yttrium-doped ZrO₂ in the polar Pca2_1 phase, Y on 12.5% of cation sites with compensating V_O on 3.12% of O sites, film orientation (001), biaxial strain -2%, one Zr₂₈Y₄O₆₂ SQS, switching path: uniform, via tetragonal by HSE06 on r2SCAN+rVV10 geometries (remark: not checked against measurements; a more distorted form of the stress-free polar phase is lower; the reversed state isn't stable) -> barrier to reach the tetragonal phase 2.4 meV per formula unit
gallium-doped Hf₀.₇₅Zr₀.₂₅O₂ in the polar Pca2_1 phase, Ga on 12.5% of cation sites with compensating V_O on 3.12% of O sites, zero external stress, single Hf₂₁Zr₇Ga₄O₆₂ SQS cell, concerted ferroelectric switching via tetragonal geometry by HSE06 on r2SCAN+rVV10 geometries (remark: not checked against measurements; the tetragonal structure is distorted; the reversed state isn't stable) -> barrier to reach the tetragonal phase 19.2 meV per formula unit
polar orthorhombic (Pca21) ZrO2 with Sr on 6.25% of the cation sites and compensating vacancies on 3.12% of the O sites, (001) film at 0% biaxial strain, one quasi-random Zr30Sr2O62 cell, uniform polarization reversal through the tetragonal structure by r2SCAN+rVV10 (remark: not checked against measurements; the tetragonal structure is distorted; the reversed state isn't stable) -> barrier to reach the tetragonal phase 18.8 meV per formula unit
polar orthorhombic (Pca21) Hf0.25Zr0.75O2 with La on 12.5% of the cation sites and compensating vacancies on 3.12% of the O sites, stress-free, one quasi-random Zr21Hf7La4O62 cell, uniform polarization reversal through the tetragonal structure by r2SCAN+rVV10 (remark: not checked against measurements; the polar phase is strongly distorted; the tetragonal structure is distorted; the reversed state isn't stable) -> barrier to reach the tetragonal phase 9.8 meV per formula unit